{"formula": "InGaZnO4", "sg": "P2/m", "case": "Li on Zn's site next to N on O's site, Ga and Zn ordered in rows, charge +1, spin 1/2, on the O site with 2 Ga and 2 Zn at a mean 2.03 Å, about C1 symmetry, nucleus: In with 6 O at 2.09 to 2.28 Å, 3.02 Å from the atom with the most spin", "xc": "PBEsol on HSE06 geometries", "remark": "this charge is never the stable one", "e²Qq/h of ¹¹⁵In [MHz]": 120, "atomic spin population (Voronoi partitioning) [electrons]": 0.001}